DFT results

crystal  symmetry  case  method  remark  energy relative to the unstrained structure [meV atom⁻¹]
TiVCo2  Pmm2  +2.4% biaxial strain in the (001) plane, other dimensions held  DFT (PBE)  doubtful  18.53